vdW-DF2 run on Hf(NMe2)4 adsorbed on Ir(111), with a quarter layer of O in fcc hollows (2×2), adsorbed as the whole molecule, 0.98 per square nanometre finished: min. d(Hf–O), adsorbate Hf to surface O = 2.23 angstrom